* Ga₂Al₂P₃Sb (space group No. 38): MVS calculated E_g 1.02 eV
* L12 PtPd₃ (space group No. 221), biaxially strained by -3% in the (001) plane: PBEsol DOS within ~0.2 eV of E_F 1.798 states/eV per atom, total energy per atom referenced to zero strain 19.12 meV per atom, average in-plane normal stress (+ tensile, − compressive) -7.468 GPa